First-principles data

Q: What does r2SCAN+U give for Mo31SiO47N (P1, triclinic)?
A: The net moment is 0.0 μB/atom.